PdCa2K3O6 in C2/m by r2SCAN => average K Bader charge 0.81 e, average Ca Bader charge 1.55 e, average Pd Bader charge 1.52 e, average O Bader charge -1.18 e
SrTe in P63/mmc by r2SCAN with spin–orbit coupling => spin-orbit-induced spin splitting in the valence band 0.00 meV, k-linear spin-splitting coefficient of the valence band 0.00 eV Å, conduction-electron spin splitting 0.00 meV, SOC-induced spin-splitting parameter α (conduction band) 0.00 eV Å
Al4AgSc5 in P4/mmm by r2SCAN => volume per atom 19 Å^3/atom
MgNaKCl4 in P21/m by r2SCAN with spin–orbit coupling => spin-orbit-induced spin splitting in the valence band 0.00 meV, k-linear spin-splitting coefficient of the valence band 0.00 eV Å, conduction-electron spin splitting 0.00 meV, SOC-induced spin-splitting parameter α (conduction band) 0.00 eV Å